DFT results

Ba<sub>4</sub>BiSe<sub>2</sub> (space group I4<sub>1</sub>/amd), Y<sub>Ba</sub>, on 1 of 16 sublattice sites by HSE06 => N(E) within ~0.4 eV of E<sub>F</sub> 0.569 states/eV per atom
Nb3Ni2 (space group I4/mmm), neutral Nb vacancy (14-fold site), 25-atom cell by MVS => N(E) within ~0.4 eV of E<sub>F</sub> 0.906 states/eV per atom
Ta<sub>5</sub>Nb<sub>2</sub>MoC<sub>8</sub> (space group C2/m), Ti<sub>Ta</sub> (site 1 of 4), on 1 of 10 sublattice sites by MVS => N(E) within ~0.4 eV of E<sub>F</sub> 0.311 states/eV per atom
Ni2In3 (space group P-3m1) by r2SCAN+SOC => N(E) within ~0.4 eV of E<sub>F</sub> 0.324 states/eV per atom
La<sub>2</sub>Ir<sub>4</sub>GaSi<sub>3</sub> (space group P-4m2), Ga<sub>Si</sub> (q = 0) (5-fold site), supercell of 30 atoms by HSE06 => N(E) within ~0.4 eV of E<sub>F</sub> 0.449 states/eV per atom
Cr<sub>3</sub>MnGa<sub>2</sub> (space group P4mm) by r2SCAN+rVV10 => N(E) within ~0.4 eV of E<sub>F</sub> 0.719 states/eV per atom
Ti<sub>6</sub>CuGa<sub>2</sub> (space group P-62m) by r²SCAN => N(E) within ~0.4 eV of E<sub>F</sub> 1.049 states/eV per atom
NiAs-type AlAs (space group P63/mmc, hexagonal), Bi atom occupying an Al lattice site, on 1 of 18 sublattice sites by r²SCAN (remark: doubtful) => N(E) within ~0.4 eV of E<sub>F</sub> 0.182 states/eV per atom
Mn2IrCo2NiGa2 (space group P-4m2), Pt substituting for Ni, 1 in 4 by GGA-PBEsol => N(E) within ~0.4 eV of E<sub>F</sub> 0.524 states/eV per atom, spin polarization P close to the Fermi level 35.20 %, M<sub>tot</sub> per cell 35.74 μB, largest atomic spin magnetic moment 3.114 μB
Sr7In3O2 (space group P2/m) by GGA-PBEsol => N(E) within ~0.4 eV of E<sub>F</sub> 0.484 states/eV per atom
PdAu<sub>3</sub>Ag<sub>5</sub>Sn<sub>3</sub> (space group P3m1) by r²SCAN => N(E) within ~0.4 eV of E<sub>F</sub> 0.327 states/eV per atom
Hf<sub>2</sub>GeSb (space group P6<sub>3</sub>/mmc), Bi<sub>Ge</sub>, on 1 of 8 sublattice sites by r2SCAN+SOC => N(E) within ~0.4 eV of E<sub>F</sub> 0.435 states/eV per atom